Task: estimate the r2SCAN+rVV10 result for a surface W atom (bonded to H and 10 W, and to N of the adsorbate; 0.2 Å above the adsorbate-free surface's top heavy atom) beside reacted Ti(NMe2)4 (split into C8H23N4Ti (on W) and H (on W)) on bare (110)-oriented tungsten surface (0.88 nm⁻² coverage) (remark: other products may be lower).
Answer: interatomic distance between bonded W and H atoms 1.89 angstrom, shortest W–W bond length 2.70 angstrom, longest W–W bond length 3.33 angstrom and length of the W-N bond to the adsorbed species 2.24 angstrom